Computed values

amorphous InGaZnO4 of low density (5.24 g/cm³), In atom (bonded to 4 O and 1 H; to 5 O without the defect; 1.90 Å from the defect) at an O vacancy holding one H (charge +1; as H on metal; the missing O was bonded to 1 In, 1 Ga and 1 Zn; nearest metals In at 2.1 Å, Zn at 2.4 Å, Ga at 3.3 Å, In at 3.5 Å and Zn at 3.7 Å) / LAK on r²SCAN geometries (remark: such values missed their lab check, which had only other elements; a learned potential made the glass; includes a lasting rearrangement of the glass; the sign means little, as η is near 1) / ¹¹⁵In NQCC (C_Q): -200 MHz